## HgLu<sub>2</sub>O<sub>4</sub> in C2/m, no. 12
Boltzmann equation in the hybrid HSE06 results
share of the lattice thermal conductivity that is tunnelling between modes at 300 K by the Boltzmann equation in HSE06: 10.83 %
ratio of the best direction's lattice thermal conductivity to the worst's at 300 K by the Boltzmann equation in HSE06: 1.44
lattice thermal conductivity in its worst direction at 300 K by the Boltzmann equation in HSE06: 2.78 W/(m K)
mean width of the phonons, as a share of their frequency, at 300 K by the Boltzmann equation in HSE06: 3.13 %
mean lattice thermal conductivity at 300 K by the Boltzmann equation in HSE06: 3.34 W/(m K)
mean lattice thermal conductivity in HSE06 at 300 K in grains of 20 nm: 1.74 W/(m K)